{"formula": "Si0.5Ge0.5 (100) (2x1, H termination, 1 H/dimer atom)", "case": "reaction Si-H* + AlMe3 → Si-AlMe2* + CH4 (ligand exchange on a hydrogen-ended surface), surface cell area 1.22 nm²", "xc": "transition-state theory on HSE06-D3(BJ)//r²SCAN+rVV10", "remark": "not checked against measurements; one random arrangement of the alloy", "log10 r (r in s⁻¹ per free site), from the gas phase at 1 Torr and 100 °C": -4.6, "log10 r (r in s⁻¹ per free site), from the gas phase at 1 Torr and 200 °C": -3.6, "log10 r (r in s⁻¹ per free site), from the gas phase at 1 Torr and 300 °C": -2.8, "log10 r (r in s⁻¹ per free site), from the gas phase at 1 Torr and 400 °C": -2.3, "base-10 logarithm of the rate constant (s⁻¹) at 100 °C, with the adsorbed state as the initial state": -0.1, "base-10 logarithm of the rate constant (s⁻¹) at 200 °C, with the adsorbed state as the initial state": 2.5}
{"formula": "the reaction Al(CH3)2* + MoO2Cl2* → Al(CH3)2Cl* + MoO2Cl* on Mo(321)", "xc": "rev-vdW-DF2", "remark": "this method puts whole depositions too far uphill", "energy change of the surface reaction, each species adsorbed on its own [eV]": 0.00}
{"formula": "α-cristobalite SiO2(101) with 4.9 single silanols per nm²", "case": "reaction O-Mg(C5H5)* + NH3 → O-Mg(NH2)* + CpH (co-reactant's ligand exchange; following O-H* + MgCp2 → O-Mg(C5H5)* + CpH; the grafted Mg is bonded to one O and one OH of the surface), 1.63 nm² cell", "xc": "r²SCAN+rVV10", "net charge of the reacting Mg atom from Bader analysis of the transition state [e]": 1.75, "net charge of the reacting N atom from Bader analysis of the transition state [e]": -1.33, "net charge of the reacting H atom from Bader analysis of the transition state [e]": 0.29}
{"formula": "gaseous OsCl⁻", "case": "quintet, anion of: osmium monochloride", "xc": "r²SCAN-D4//ωB97X-D3(BJ)", "remark": "the triplet is spin-contaminated, so the true gap may differ much", "triplet energy relative to the quintet (without ZPE) [eV]": 0.61}
{"formula": "aqueous cleavage of the Si-O bond of Si(OH)-O at a corner of the cage Si4O6, whose other corners bear H (a cluster model of SiO2) by HF with H3O⁺", "case": "3 more waters included explicitly, 1 mol dm⁻³ etchant with its components already associated, proceeds associatively", "xc": "PBE0-D3(BJ)/SMD//B3LYP-D4", "remark": "this method missed its lab check", "free energy of the pre-reaction complex with respect to the isolated reactants at 25 °C [kJ mol⁻¹]": 29.6, "Gibbs free energy of the first transition state (Si-F bond formation and H transfer) relative to the separated reactants at 25 °C [kJ mol⁻¹]": 50.0, "free energy ΔG of the reaction intermediate referenced to infinitely separated reactants (adduct, 25 °C) [kJ mol⁻¹]": 42.4, "ΔG(TS2, Si–O cleavage + H transfer) vs. separated reactants at 25 °C [kJ mol⁻¹]": 41.9, "ΔGPC relative to isolated reactants (T = 25 °C) [kJ mol⁻¹]": -60.8}
{"formula": "a-Al2O3 (7.2 OH/nm²)", "case": "reaction O-[C4H12NSi]* + MoCp2H2 → O-MoH(C5H5)2* + [C4H12NSi]H (MoCp2H2 = bis(cyclopentadienyl)dihydridomolybdenum) at a full inhibitor layer of bis(dimethylamino)dimethylsilane (bound by SiMe2(NMe2)2 + H* → SiC4H12N* + C2H7N; 1.8 per nm²), less one molecule per cell,, 1.11 nm² surface unit cell", "xc": "optB88-vdW//r²SCAN+rVV10", "remark": "not checked against measurements; from a constrained structure, not a true saddle; one patch of a glass that a learned potential made; the slab has a lower form", "apparent barrier (transition state vs. separated reactants) [eV]": 1.74, "surface reaction barrier starting from the adsorbed state [eV]": 3.03}
{"formula": "a free-standing (100) film of 6 cation layers cut from antipolar orthorhombic (Pbca) HfO2", "case": "indexed on a 10.0 × 5.2 × 5.0 Å cell, with 2 HCl taken up on each face per 26 Å² cell", "xc": "one-shot HSE06 on r²SCAN+rVV10 orbitals and geometries", "remark": "not checked against measurements; sensitive to the arrangement of H; the k-mesh can miss a band edge", "average bulk-based EA of the two surfaces [eV]": 3.46}
{"formula": "bare W(110)", "case": "reaction BuNH2 → C4H10N* + H* (by C-H scission; BuNH2 = butylamine), 1.13 nm² cell, gas at 10 Pa", "xc": "transition-state theory on r²SCAN+rVV10", "remark": "this method missed its lab check on sticking probabilities", "Arrhenius parameter Ea for the rate constant from the adsorbed state at 250 °C [eV]": 0.40, "log₁₀ of the Arrhenius prefactor for the surface reaction starting from the adsorbed state, in s⁻¹, at 250 °C": 12.3, "common logarithm of the forward reaction rate coefficient (per second, from the adsorbed state) at 250 °C": 8.5, "decadic logarithm of the reverse reaction rate constant, k in s⁻¹, at 250 °C": 1.6, "log10 of the reactive sticking probability at 250 °C": 0.0}
{"formula": "HF + Ge(OH)(GeH3)3 → GeH4 + GeF(OH)(GeH3)2 (in water)", "case": "solutes in molecular (undissociated) form, 1 M in pure water, implicit solvation only", "xc": "ωB97M-V/SMD//B3LYP-D4", "remark": "checked against only a few measurements; the continuum hydrates HF too weakly", "ΔG_rxn at 25 °C [kJ mol⁻¹]": -46.5, "electronic energy change of the reaction [kJ mol⁻¹]": -36.5}
{"formula": "Ge(100)-(2×1) surface made up of H–Ge–Ge–OH dimers with all OH groups on one side of the row", "case": "band of the antisymmetric C-H stretch of CH3 bonded to C (6 modes per cell) at the reacting site after the step O-H* + Hf(NEtMe)4 → O-Hf(NEtMe)3* + HNEtMe, 1.3 nm² supercell", "xc": "GGA-PBEsol", "remark": "not checked against measurements; the product may have lower forms", "out-of-plane IR intensity per cell [km/mol]": 45}
{"formula": "the gas-phase dissociative ionization e⁻ + SnH2(NH2)2 → SnH2(NH2) + NH2⁺ + 2 e⁻", "xc": "PBE0-D3(BJ)//ωB97X-D3(BJ)", "remark": "not checked against measurements", "thermodynamic energy threshold E_thr at 0 K [eV]": 14.09}
{"formula": "the reaction RhO(CH2CHCHCH2)* → Rh(CH2CHCHCH2)* + O* on Rh(211)", "xc": "harmonic transition-state theory on optB88-vdW//rev-vdW-DF2", "remark": "the same calculation in rev-vdW-DF2 missed its lab check on barriers", "log10 of the forward rate constant in s⁻¹ at 200 °C": 11.0, "log10 of the forward rate constant in s⁻¹ at 300 °C": 11.5, "log10 of the forward rate constant in s⁻¹ at 400 °C": 11.8, "base-10 logarithm of the per-site reverse rate constant in s⁻¹ at 300 °C and unit coverages": 8.4}